Computed values

[r2SCAN] Rh₃Y₄ in R-3m: atomic volume = 22.5 Å³ per atom